r²SCAN predicts that the (0001) surface plane of lead hafnate (space group R3̄, no. 148) has an ionisation energy of 5.03 eV.
r²SCAN predicts that CsZnAlAs₂ (space group I4̄m2, no. 119) has a formation energy per atom of -0.64 eV atom⁻¹.
Boltzmann equation in PET-MAD, on a structure that the potential relaxed and DFT didn't gives ZnGa₂GeN₄ (space group I4̄, no. 82) (temperature: 300) an off-diagonal share of the lattice thermal conductivity at room temperature in an MLIP-based BTE calculation of 0.20 %, a four-phonon scattering fraction for heat-carrying phonons at room temperature (BTE, MLIP) of 3.6 %, a cutoff MFP giving half of the total lattice thermal conductivity at room temperature by the BTE with a machine-learned force field of 305.4 nm, a MLIP lattice thermal conductivity in the a direction at room temperature from the phonon BTE of 86.34 W/(m·K), a lattice thermal conductivity κb at room temperature from BTE calculations with an ML potential of 86.34 W/(m·K) and a lattice thermal conductivity along [001] at room temperature obtained by solving the BTE with MLIP force constants of 83.51 W/(m·K).
r2SCAN+rVV10 gives ordered Mg₀.₆₂₅Zn₀.₃₇₅Se₂ (space group R3̄, no. 148) a modulus of rigidity (G) of 35 GPa and a modulus of elasticity of 87 GPa.
r2SCANh, of the electrons alone, at long wavelengths predicts that CdTiMoO₆ (space group P3, no. 143) has a birefringence of 0.376 and a refractive index of 2.197.
r2SCAN+rVV10 predicts that ordered SiTe₀.₅S₀.₅ (space group P2₁, no. 4) (temperature: 300) has a phonon thermal conductivity κph in the direction where it is highest, from the Boltzmann equation with r2SCAN at room temperature of 13.38 W/(m·K), an isotopically pure average lattice thermal conductivity at room temperature (r2SCAN, BTE) of 8.26 W/(m·K), a Γ_4ph/Γ_total of heat-carrying phonons at room temperature (r2SCAN, BTE) of 14.7 %, a Λ at κ_cum/κL = 0.5 (r2SCAN phonon BTE, 300 K) of 23.8 nm, a lattice contribution to the thermal conductivity along a at room temperature (Boltzmann transport, r2SCAN functional) of 9.70 W/(m·K) and a κph(300 K) parallel to b from the Peierls–Boltzmann equation at the r²SCAN level of 13.38 W/(m·K).
Measurements on GaSeCl (phase not stated) find a density of 3.54 g/cm³. HSE06+D3 predicts that GaSeCl (space group P3m1, no. 156) has a theoretical minimum vertical gap between the valence and conduction bands of 3.36 eV and a calculated density of 4.02 g/cm3.
r2SCAN+rVV10 gives Al₂VS₄ (space group P3̄m1, no. 164) a maximum local magnetic moment of 2.28 μB, a volume magnetization μ0M of 0.00 T and a magnetic energy difference ΔE = E_other − EFM (lowest-energy other order) of -112 meV per magnetic atom.